Computed values

Within r2SCAN meta-GGA, molybdenum substituting for hafnium in Co3MnHf2 [P63/mmc] (1 in 12) (remark: not the ground state; doubtful: the run may have ended in a false, metastable or unconverged electronic or spin state) is found to have a net spin magnetization integrated over the cell of 34.2 μB.
Niobium substituting for tungsten in WCaO4 [C2/c] (1 in 4) was studied in optPBE-vdW, where its net spin magnetization integrated over the cell equals 1 μB and its largest local spin magnetic moment μ_spin equals 0.143 μB.
A neutral Ni vacancy in Ta2Pd9Ni [P4/mmm] (48-atom cell) was studied in r2SCAN meta-GGA (remark: doubtful), where its net spin magnetization integrated over the cell equals 4.725 μB.
Neutral antisite molybdenum on the lithium sublattice (site 1 of 2) in MoLiS2 [P-1] (32-atom cell) was studied in r2SCAN+rVV10, where its net spin magnetization integrated over the cell equals 1 μB and its largest local spin magnetic moment μ_spin equals 0.693 μB.